Calculated properties

[r2SCAN] tetragonal Sr5Ag3 (space group I4/mcm): interband ε2 (3 eV) = 3.2, interband ε2 (5 eV) = 2.2
[r2SCAN+rVV10 shifted to the HSE06 gap] SrCa2PbCl8 (space group P2/m): refractive index at long wavelengths = 1.76, electronic permittivity = 3.09, refractive index at 589 nm = 1.79, birefringence at long wavelengths = 0.031, birefringence at 589 nm = 0.032, Abbe number = 32
[r2SCAN] hexagonal La3CoSiS7 (space group P63): electrons per atom (filled shells, La 5d) = 1.7, electrons per atom (filled shells, La 4f) = 0.2, band centre from the valence band top (filled shells, La 4f) = -2.86 eV, electrons per atom (filled shells, Co 3d) = 7.8, band centre from the valence band top (filled shells, Co 3d) = -1.44 eV, electrons per atom (filled shells, Si 3p) = 2.1
[r2SCAN] Na4OsO5 (space group I4): Curie temperature = 61 K, mean field temperature = 78 K, Curie Weiss temperature = 78 K, magnon bandwidth = 36 meV, spin wave stiffness = 97 meV Å², exchange stiffness = 0.65 pJ/m